{"compound": "C1 Lu1 N1 Zr1", "space_group": "P4/mmm", "method": "DFT (r2SCAN)", "net magnetic moment μ [μB/atom]": 0.00}
{"compound": "As2 K1 Sn2", "space_group": "C2/m", "method": "DFT (r2SCAN)", "net magnetic moment μ [μB/atom]": 0.00}
{"compound": "La4Pt3", "space_group": "I-43d", "method": "DFT (r2SCAN)", "net magnetic moment μ [μB/atom]": 0.00}
{"compound": "Bi2 La3 Sb3 Ta1", "space_group": "P6_3/mcm", "method": "r2SCAN+rVV10", "net magnetic moment μ [μB/atom]": 0.00}
{"compound": "Bi1 Cl2 S1 Tl1", "space_group": "Pnma", "method": "r2SCAN+rVV10", "net magnetic moment μ [μB/atom]": 0.00}
{"compound": "As2 Hg1", "space_group": "I4_122", "method": "DFT (r2SCAN)", "net magnetic moment μ [μB/atom]": 0.00}
{"compound": "Bi2 F7 Rb1", "space_group": "Cmm2", "method": "PBE0", "net magnetic moment μ [μB/atom]": 0.00}
{"compound": "Ge1 Se4 Sn2 Sr1", "space_group": "Pm", "method": "r2SCAN+rVV10", "net magnetic moment μ [μB/atom]": 0.00}